Formula & Symmetry & Case & Method & Remark & Result \\
\hline
CdHg₄S₂Se₃ & Imm2, orthorhombic & - & HSE06 hybrid DFT & doubtful: it includes the strain energy of another functional's geometry & formation energy per atom -0.37 eV/atom \\
TaPd₂Au & Fmmm, orthorhombic & - & HSE12s & - & DOS within ~0.4 eV of E_F 0.485 states/eV per atom; G_H 75.24 GPa; E_VRH 202.9 GPa; Poisson's ratio (Voigt–Reuss–Hill average) 0.348; polycrystalline P-wave velocity 4.545 km s⁻¹; polycrystalline shear wave velocity 2.192 km s⁻¹ \\
Sn₂Te₅ & C2/m, monoclinic & - & r2SCAN+rVV10+SOC & doubtful: it includes the strain energy of another functional's geometry & formation energy per atom -0.08 eV/atom \\
PbCdSeTe & R3m & neutral Te-on-Pb antisite, 28-atom cell & DFT (PBEsol) & - & avg. 1NN radial relaxation around the defect (+ outward, − inward) -0.138 Å; greatest distance moved by any host atom 0.194 Å \\
HfNb₅C₄ (100) surface & C2/m, monoclinic & 6.6 Å film & r2SCAN+SOC & - & surface energy 2.28 J m-2 \\
BaAuIn₂Ge (100) surface & I4mm, tetragonal & 9.3 Å film & HSE06 hybrid DFT & - & DOS within ~0.2 eV of E_F 0.568 states/eV per atom \\
Ca₃IrIn₃Ge₂ (101̄0) surface & P6̄2m, hexagonal & 6.3 Å film & optB88-vdW & - & electron work function 3.17 eV \\
Sr₄Cu₄SOSe₂F₄ & I4mm, tetragonal & - & HSE06 hybrid DFT & - & cell volume per atom 17.0 Å3/atom \\
Ti₃AlP & Cmcm, orthorhombic & - & r2SCAN meta-GGA & - & elastic-constant Debye temperature T_D 505.6 K \\
SnSi₃O₈ & Immm, orthorhombic & - & DFT (PBEsol) & - & CBM effective mass 0.34 mₑ \\
TaOI₂ & C2/m, monoclinic & freestanding sheet, 2 layers & DFT-LDA & - & calculated minimum vertical band gap 0.838 eV \\
AmO2 & Fm-3m & neutral Am vacancy, 24-atom cell & HSE06 hybrid DFT & - & total spin moment m_s of the cell 31 μB; largest local spin magnetic moment μ_spin 4.587 μB \\